| Crystal | Symmetry | Method | Remark | Result | experimental value |
|---|---|---|---|---|---|
| ScCu4Ga | F-43m, cubic | DFT-r2SCAN | - | D_calc 7.523 g/cm^3; mean nearest-neighbour distance 2.570 Å; lattice parameter along the a axis 6.880 Å; mean distance d_avg of the 16 nearest atoms from the Ga site 2.884 Å | - |
| Pd2Si (palladium silicide) | Fm-3m, cubic | DFT-PBEsol | - | D_calc 8.847 g/cm^3; mean nearest-neighbour distance 2.449 Å; lattice parameter along the a axis 5.656 Å; mean distance d_avg of the 10 nearest atoms from the Pd site 2.676 Å | Pd2Si (P-62m): density = 9.59 g/cm³ |
| TiMo2CN2 | P3m1 | DFT-r2SCAN | - | D_calc 7.679 g/cm^3; mean nearest-neighbour distance 2.151 Å; lattice parameter along the a axis 2.885 Å; unit cell dimension c 8.395 Å; mean distance d_avg of the 6 nearest atoms from the Mo site 2.160 Å | - |
| ZnHfN2 | R-3m, rhombohedral | DFT-r2SCAN | - | D_calc 8.227 g/cm^3; mean nearest-neighbour distance 1.906 Å; lattice parameter along the a axis 3.316 Å; unit cell dimension c 17.29 Å; minimum distance from Zn to any other atom 1.810 Å | - |
| Sr2PbSiCl2 | C2/c, monoclinic | DFT-r2SCAN | - | D_calc 4.213 g/cm^3; mean nearest-neighbour distance 2.879 Å; lattice parameter along the a axis 8.076 Å; b-axis length 13.17 Å; unit cell dimension c 7.756 Å; cell angle beta (conventional cell) 113.0 degrees | - |
| ordered LaI2.5Br0.5 | Amm2, orthorhombic | r2SCAN+D3(BJ) | - | D_calc 5.353 g/cm^3; mean nearest-neighbour distance 3.191 Å; lattice parameter along the a axis 10.04 Å; b-axis length 4.388 Å; unit cell dimension c 13.97 Å; mean separation ⟨d⟩ between iodine and its 2 closest neighbors 3.280 Å | - |
| Cd2Hg3S5 | R3m | DFT-r2SCAN | - | D_calc 6.359 g/cm^3; mean nearest-neighbour distance 2.555 Å; lattice parameter along the a axis 4.181 Å; unit cell dimension c 51.07 Å; mean distance d_avg of the 4 nearest atoms from the S site 2.558 Å | - |
| Hf3S | R-3c, rhombohedral | DFT-r2SCAN | - | D_calc 11.40 g/cm^3; mean nearest-neighbour distance 2.444 Å; lattice parameter along the a axis 5.840 Å; unit cell dimension c 16.79 Å; mean distance d_avg of the 2 nearest atoms from the Hf site 2.444 Å | - |
| CuHg2GaSeS3 | P1, triclinic | DFT-r2SCAN | - | D_calc 6.463 g/cm^3; mean nearest-neighbour distance 2.371 Å; lattice parameter along the a axis 5.726 Å; b-axis length 5.731 Å; unit cell dimension c 6.852 Å; mean separation ⟨d⟩ between selenium and its 4 closest neighbors 2.545 Å | - |
| WCdInF6 | P312 | DFT-r2SCAN | doubtful: two programs disagree under PBEsol | D_calc 4.734 g/cm^3; lattice parameter along the a axis 6.868 Å; unit cell dimension c 4.508 Å; mean distance d_avg of the 6 nearest atoms from the W site 1.901 Å | - |
| LuZr3In2 | P-3m1 | DFT-PBEsol | - | D_calc 8.389 g/cm^3; mean nearest-neighbour distance 2.961 Å; lattice parameter along the a axis 5.041 Å; unit cell dimension c 6.101 Å; mean distance d_avg of the 14 nearest atoms from the Lu site 3.267 Å | - |
| GaAl3N4 | P-43m | DFT-r2SCAN | - | D_calc 4.027 g/cm^3; mean nearest-neighbour distance 1.899 Å; lattice parameter along the a axis 4.401 Å; mean distance d_avg of the 4 nearest atoms from the N site 1.906 Å | - |